r²SCAN+rVV10 predicts that wz-ZnO with Ga and compensating vacancies on 4.17% and 2.08% of the cation lattice sites, respectively (stress-free, Zn45Ga2O48 SQS supercell, one configuration) has a volume/cation of 23.37 Å³, an axial ratio c/a of 1.608 and an average internal cell parameter u, in units of c of 0.3814.
LAK on r²SCAN geometries predicts that an O atom (bonded to 2 In and 1 Zn; 2.84 Å from the defect) at interstitial H (charge +1; as a hydroxyl; nearest metals Ga at 2.3 Å, Zn at 2.6 Å, Zn at 2.7 Å, Ga at 2.9 Å and In at 3.1 Å) in amorphous InGaZnO4 of low density (5.53 g/cm³) (remark: such values missed their lab check; a learned potential made the glass) has an oxygen-17 quadrupolar coupling C_Q of 4.40 MHz.
r²SCAN-D4//ωB97X-D3(BJ) gives gaseous ZrMeF2 (name: difluoro(methyl)zirconium) (remark: not checked against measurements) a first vertical ionization energy of 7.55 eV, an IE_ad of 7.20 eV, an electron affinity at the fixed neutral geometry of 0.58 eV, an adiabatic electron affinity of 0.64 eV and a VDE of the anion of 0.69 eV.
ωB97X-D3(BJ) predicts that gaseous Ir(PMe3) (name: (trimethylphosphine)iridium) has a ZPE of 3.143 eV.
r²SCAN+rVV10 on rescaled rev-vdW-DF2 geometries predicts that C substituting for one Mo atom 0.7 Å beneath the stepped Mo(321) surface (carbon relaxes away from the ideal site) (remark: the same calculation in rev-vdW-DF2 missed its lab check on pure metals; metastable, as a structure with a displaced host atom lies lower) has a ΔE for host + CH4(g) → host with C in place of one Mo + 2 H2(g) + Mo(s) of 2.44 eV and an energy change on moving the impurity to this site from an equivalent site 4.0 Å below the surface of -1.71 eV.
r²SCAN gives a Te_{Si}-V_{Si} pair in diamond cubic Si (spin-polarized, total moment 2 μB at charge state 0 and 1 μB at charge state -1) (remark: the spin is unsure; such values missed their lab check) a structural relaxation energy of the q = 0 state from the atomic positions of the q = -1 state of 0.17 eV, a Huang–Rhys factor for lattice relaxation after the charge-state change -1 → 0, evaluated in charge state 0 of 12, an effective vibrational energy ħΩ of the charge 0 state along the 0/-1 configuration coordinate of 14 meV, a structural relaxation energy of the q = -1 state from the atomic positions of the q = 0 state of 0.14 eV, a Huang–Rhys factor for lattice relaxation after the charge-state change 0 → -1, evaluated in charge state -1 of 10 and an effective vibrational energy ħΩ of the charge -1 state along the 0/-1 configuration coordinate of 13 meV.
PBEsol ΔSCF on r²SCAN+rVV10 geometries predicts that a Co atom (in C10H8Co; bonded to 10 C, and to Ru of the surface) of reacted CoCp2 (split into C10H8Co (on Ru) and 2 × H (on Ru)) on bare RuAl (110) substrate (adsorption density 1.00 nm⁻²) (remark: not checked against measurements; other products may be lower; less sure for a transition metal in a compound) has a core-level Co 2p3/2 binding-energy shift (relative to Co bonded to 7 C in gaseous CoCp(CO)2, after adding the adsorbate-free surface's work function) of -2.34 eV.
HSE06 gives the Ti_{i} defect in zinc-blende BP a minimum Ti–B interatomic distance in charge state 0 of 2.00 Å and a minimum Ti–B interatomic distance in charge state -1 of 2.01 Å.